Calculated properties

Formula & Space group & Method & Result \\
\hline
C$_{6}$H$_{4}$Br$_{2}$ClN & P2$_{1}$/c, no. 14 & r2SCAN+rVV10 & electron density of states mass 6.9 m_e; effective density of conduction states at 300 K 4.5e+20 per cm³; distance to the next conduction band 0.00 eV; hole mass 4.1 m_e; hole density of states mass 4.9 m_e; effective density of valence states at 300 K 2.8e+20 per cm³ \\
SrInPuO6 & P-31c & r²SCAN & electron density of states mass 4.3 m_e; effective density of conduction states at 300 K 2.3e+20 per cm³; distance to the next conduction band of its spin 0.00 eV; distance to the conduction bottom of the other spin 0.19 eV; hole mass 6.7 m_e; hole density of states mass 5.4 m_e \\
FeGdNaH$_{6}$ & F-43m, no. 216 & r²SCAN & electron density of states mass 1.6 m_e; effective density of conduction states at 300 K 4.8e+19 per cm³; distance to the next conduction band of its spin 0.71 eV; distance to the conduction bottom of the other spin 0.07 eV; hole mass 27 m_e; hole density of states mass 45 m_e \\
C24H28Nd2O26 & P-1 & r2SCAN+rVV10 & electron density of states mass 14 m_e; effective density of conduction states at 300 K 1.3e+21 per cm³; distance to the next conduction band 0.08 eV; hole mass 14 m_e; hole mass within layers 18 m_e; hole density of states mass 7.9 m_e \\
ScNaK$_{2}$Br$_{6}$ & P2$_{1}$/c, no. 14 & r2SCAN+rVV10 & electron density of states mass 9.9 m_e; effective density of conduction states at 300 K 7.8e+20 per cm³; distance to the next conduction band 0.00 eV; hole mass 12 m_e; hole density of states mass 15 m_e; effective density of valence states at 300 K 1.4e+21 per cm³ \\
Ga$_{2}$Na$_{2}$O$_{3}$ & C2/m, no. 12 & r²SCAN & electron density of states mass 0.35 m_e; effective density of conduction states at 300 K 5.2e+18 per cm³; distance to the next conduction band 1.83 eV; hole mass 1.7 m_e; hole density of states mass 7.6 m_e; effective density of valence states at 300 K 5.3e+20 per cm³ \\
RuLa$_{7}$Cl$_{12}$ & R-3, no. 148 & r2SCAN+rVV10 & electron density of states mass 8.7 m_e; effective density of conduction states at 300 K 6.4e+20 per cm³; distance to the next conduction band of its spin 0.00 eV; hole mass 5.7 m_e; hole density of states mass 5.7 m_e; effective density of valence states at 300 K 3.5e+20 per cm³ \\
C$_{17}$H$_{12}$FN$_{3}$OS$_{2}$ & P-1, no. 2 & r2SCAN+rVV10 & electron density of states mass 11 m_e; effective density of conduction states at 300 K 8.6e+20 per cm³; distance to the next conduction band 0.08 eV; hole mass 10 m_e; hole density of states mass 10 m_e; effective density of valence states at 300 K 8.2e+20 per cm³ \\